1. SiH3 on amorphous Al2O3 with 7.2 OH/nm², adsorbed without dissociation, 0.90/nm²: r²SCAN+rVV10 (remark: not checked against measurements; one small patch, and a learned potential made the glass; the surface is metastable, as it has a lower form) adsorption energy (negative if bound) -0.46 eV
2. HfCl4/α-cristobalite SiO2(101) with 4.9 Si–H nm⁻², adsorbed without dissociation, 0.61/nm²: RPA+rSE@PBEsol//r²SCAN+rVV10 (remark: not checked against measurements) adsorption energy (negative if bound) -0.38 eV
3. SiCl4 adsorbed on Si(111)-(1×1)-Cl with monolayer Cl termination of the top Si atoms, adsorbed without dissociation, 0.87/nm²: RPA@PBEsol//r²SCAN+rVV10 (remark: not checked against measurements) adsorption energy (negative if bound) -0.25 eV
4. GaMe3 adsorbed on hydroxylated monoclinic HfO2(-111), with 2.3 terminal OH and 2.3 bridging OH per nm², adsorbed without dissociation, 0.76/nm²: HSE06-D3//r²SCAN+rVV10 (remark: not checked against measurements) adsorption energy (negative if bound) -1.36 eV